NaMnInS<sub>3</sub> (space group P2<sub>1</sub>) by DFT-r2SCAN → largest atomic magnetic moment 4.15 μB, saturation magnetization 0.00 T, FM stabilisation energy against the most favourable competing order -47 meV per magnetic atom
MnTe2 (space group P-3m1) by DFT-HSE06 → largest atomic magnetic moment 4.08 μB, saturation magnetization 0.44 T, FM stabilisation energy against the most favourable competing order 75 meV per magnetic atom [measured: MnTe2 (pyrite, Pa-3): ordered moment = 5 μB (for Mn)]
Gd<sub>5</sub>Pb<sub>3</sub> (space group P6<sub>3</sub>/mcm) by DFT-r2SCAN → largest atomic magnetic moment 7.41 μB, saturation magnetization 1.82 T, absolute spin polarisation at the Fermi level 80 %
CaFeF5 (space group C2/c) by DFT-PBE → largest atomic magnetic moment 3.85 μB, saturation magnetization 0.00 T, FM stabilisation energy against the most favourable competing order -71 meV per magnetic atom